Simulation summary

| Crystal | Space group | System | Theory | Remark | Result |
|---|---|---|---|---|---|
| Si–O bond-breaking reaction of the SiO2 model cluster Si(OH)3-OSiH3 with HF and HCl in water | - | 3 further explicit waters, etchant at 1 mol/L, its parts already together, associative path | B3LYP-D4/C-PCM | this method missed its lab check | Gibbs energy rise at 25 °C (between the two points that set ωB97M-V's barrier) 62.4 kJ/mol |
| a free-standing (112) film of 6 cation layers cut from anatase (I41/amd) TiO2 | - | at +2% biaxial strain, bare | HSE06 on r2SCAN+rVV10 geometries | not checked against measurements; these methods wrongly put other TiO2 phases below rutile | energy relative to the bulk rutile (P42/mnm) phase without strain 184.8 meV per cation; energy of the equally strained crystal that it was cut from relative to the bulk rutile (P42/mnm) phase without strain -68.3 meV per cation |
| zinc blende gallium phosphide | F-43m | substitutional F impurity at the P site, neutral, F relaxed off the site, like an interstitial beside a vacancy, 1e20 defects/cm³, 300 K, relaxation-time approximation | PBEsol (partly with r2SCAN force constants) + T-matrix and Boltzmann transport | the same calculation in r2SCAN missed its lab check; rough, as an atom is too loosely held to be harmonic | phonon frequency (below which 50% of the heat is carried) 1.2 THz; phonon mean free path (below which 50% of the heat is carried) 580 nm |
| short-circuited Al(111)/wurtzite Zn0.67Mg0.33O(0001)/Al(111) capacitor | - | 8 cation planes thick, ordered alloy with zigzag chains of the rarer cation, fcc Al strained to fit the film, single domain, planes counted from the interface that the polarization points away from | r2SCAN+rVV10 | not checked against measurements; an electrode reconstructed; an interface reacted | out-of-plane polar cation-anion offset in cation plane 1 2.65 Å; out-of-plane polar cation-anion offset in cation plane 2 0.60 Å; out-of-plane polar cation-anion offset in cation plane 3 0.61 Å; out-of-plane polar cation-anion offset in cation plane 4 0.61 Å; out-of-plane polar cation-anion offset in cation plane 5 0.61 Å; out-of-plane polar cation-anion offset in cation plane 6 0.60 Å |
| gas-phase dissociative electron attachment e⁻ + Ta(OMe)3 → Ta(OMe)2⁻ + OCH3 | - | - | B2GP-PLYP-D3(BJ)//ωB97X-D3(BJ) | not checked against measurements; a ground state's spin is unsure; spin-contaminated | thermochemical threshold energy at 0 K 4.65 eV |
| aqueous [Sn(OH)(H2O)5]³⁺ | - | octahedral, singlet | ωB97M-V/SMD//B3LYP-D4 with no outer waters | - | intrinsic atomic orbital charge on Sn 2.11 e; mean intrinsic atomic orbital charge per water ligand 0.27 e; intrinsic atomic orbital charge on the hydroxide ligand -0.46 e; intrinsic atomic orbital charge on the most positive H 0.471 e |
| diamond cubic silicon | Fd-3m | single vacancy, net spin 0 μB at charge +2 and 1 μB at charge +1 | DFT-HSE06 | may be wrong, to judge by measurements; such barriers missed their lab check, and real ones can be far lower | Marcus capture barrier (electron capture at charge +2) 1.79 eV; classical capture barrier from the configuration-coordinate curves (hole capture at charge +1) 0.00 eV; Marcus capture barrier (hole capture at charge +1) 0.00 eV |
| AlN (wurtzite), Ge content 6.25% of cation sites, compensating cation vacancies 2.08% of cation sites | - | stress-free, one quasi-random Al44Ge3N48 cell, lowest unconstrained path found for polarization reversal in 48 formula units | HSE06 on r2SCAN+rVV10 geometries | - | theoretical band gap (at the transition state) 3.90 eV |
| amorphous ternary oxide containing gallium and zinc in a mole ratio of 5 to 1 | - | O atom (bonded to 3 Ga; 3.07 Å from the defect) at an O vacancy (charge 0; the missing O was bonded to 2 Ga and 2 Zn; nearest metals Zn at 1.6 Å, Ga at 1.6 Å, Zn at 2.2 Å, Ga at 2.3 Å and Ga at 3.2 Å) | DFT-r2SCAN | not checked against measurements; a learned potential made the glass; with the core hole its sign may differ | initial-state O 1s binding-energy shift (relative to its element's mean in the defect-free film) 0.69 eV; initial-state O 1s binding-energy shift (relative to the same atom without the defect) 0.22 eV |
| clean molybdenum (110) surface | - | reaction ZnEt2 → ZnEt* + Et* (ZnEt2 = diethylzinc), 1.12 nm² cell | optB88-vdW//r2SCAN+rVV10 | not checked against measurements | reaction energy (from the separated reactants to the adsorbed products) -2.35 eV |
| gaseous Mo(PF3)2 | - | name: bis(trifluorophosphine)molybdenum | B2GP-PLYP-D3(BJ)//ωB97X-D3(BJ) | not checked against measurements | anion vertical detachment energy 2.12 eV |
| breakup of the free GeH2(NH2)⁻ ion into separated GeH2 and NH2⁻ fragments | - | - | ωB97M-V//ωB97X-D3(BJ) | not checked against measurements | dissociation energy at 0 K 3.21 eV |
| β-silicon nitride | - | Hf hopping between interstitial positions, path: the lowest for long-range travel along one line, charge +2 | DFT-PBEsol | the supercell may bias an open shell's anisotropy; not checked against measurements | lowest principal value of the saddle's elastic dipole less the ground state's orientation average (positive if it expands the crystal) -6.5 eV; middle principal value of the saddle's elastic dipole less the ground state's orientation average (positive if it expands the crystal) -3.3 eV; highest principal value of the saddle's elastic dipole less the ground state's orientation average (positive if it expands the crystal) 5.9 eV |
| aqueous-phase reaction Si(C2H4NO2)(OH)3 + H2O → Si(C2H4NO2)(OH)4⁻ + H⁺ | - | ligand, in any protonation state: glycinate | PBE0-D3(BJ)/SMD//B3LYP-D4 with 12 explicit outer waters | the same calculation in ωB97M-V/SMD missed its lab check; the method's mean absolute error on like measurements is 2.2 log units | pKa at 25 °C 6.4 |
| amorphous Al2O3 surface with F at an areal density of 7.2 atoms/nm² | - | Cl atom (bonded to Ti; Cl-Ti 2.25 Å) of intact adsorbed TiCl4, coverage 0.90 per nm² | PBEsol ΔSCF on r2SCAN+rVV10 geometries | its lab check passed, but had no case like this; one small patch, and a learned potential made the glass; the surface is metastable, as it has a lower form; partly dissociated, with a bond stretched by over 18%; a bond of the surface opens | core-level Cl 2p3/2 binding energy (from the vacuum level of the adsorbate-free surface, calibrated to one measured line) 204.74 eV |
| polar orthorhombic (Pca21) HfO2 | - | (111) film at -1% biaxial strain, uniform polarization reversal with the polar and spacer layers swapping roles | DFT-PBEsol | not checked against measurements | spontaneous polarization (half the charge switched along c) 56.4 μC/cm² |
| Hf0.5Zr0.5O2, polar orthorhombic phase (Pca21) | - | (001) film at -1% biaxial strain, one quasi-random Hf16Zr16O64 cell, uniform polarization reversal through the tetragonal structure | DFT (LDA) | the same calculation in r2SCAN+rVV10 missed its lab check; real films switch at far lower fields | intrinsic coercive field from the path's steepest slope (forward) 14.9 MV/cm; intrinsic coercive field from the path's steepest slope (backward) 14.8 MV/cm |
| otherwise H-covered Ge(110) | - | reaction SiH3Cl(g) → SiH3* + Cl* (dissociative adsorption) at two bonded surface atoms (bare Ge and bare Ge), 1.36 nm² cell | r2SCAN+rVV10 | not checked against measurements | adsorption energy before reaction (negative if bound) -0.37 eV; reaction energy (from the separated reactants to the product) -1.60 eV |
| gas-phase EI fragmentation BFCl2 + e⁻ → [BCl2]⁺ + F + 2e⁻ | - | - | PBE0-D3(BJ)//ωB97X-D3(BJ) | not checked against measurements | thermochemical threshold energy at 0 K 14.35 eV |
| the first transition state in the aqueous cleavage of the Si-Cl bond of SiCl(OH)2-Cl by water (helped by HF) | - | 3 further explicit waters, etchant at 1 mol/L, associative path; at this point: Si-O forms | ωB97M-V/SMD//B3LYP-D4 | - | Si-Cl Wiberg bond order (bond to the leaving group) 0.80; intrinsic atomic orbital charge on the central Si 1.59 e; intrinsic atomic orbital charge on the leaving Cl -0.39 e; Si-O Wiberg bond order (forming bond) 0.24 |
| 3C-silicon carbide | - | substitutional I impurity at the C site | DFT-HSE06 | - | emission width at 300 K (hole capture at charge +2) 0.25 eV |
| a regular Si-Si bond near the interface of nitrided SiO2 on Si(001) | - | 1.2 Å into the Si from interface 1, total charge 0, reaction: Si-Si + HF → Si-F + H-Si | HISS | one path at one site in one model; not checked against measurements | energy of the initial state relative to the neutral site alone and HF in the gas -0.26 eV; energy of the transition state relative to the neutral site alone and HF in the gas 1.54 eV; energy of the final state relative to the neutral site alone and HF in the gas -0.45 eV |
| isolated system of one neutral helium atom and one neutral calcium atom | - | lowest electronic state found, head-on collision, by centre-of-mass energy | scalar-relativistic CCSD(T) | not checked against measurements | distance of closest approach (at 1000 eV) 0.2023 Å; distance of closest approach (at 3000 eV) 0.1027 Å |
| CuAu-ordered GaAlAs2 | P-4m2 | O on As's site, an ordered alloy, in the growth that favours it most, with chemical potentials relative to the elements of -5.28 eV for O and -0.9 eV for As | r2SCAN with HSE06 band edges | an unsure finite-size correction; not checked against measurements | formation energy with Fermi level at valence band top (charge -3) 8.71 eV |